* Ca₂I₂Te (R3̄m): r2SCAN+rVV10 shifted to the HSE06 gap ordinary index no at 589 nm (E ⊥ c) 2.21, index of refraction for c-polarized light (589 nm) 2.18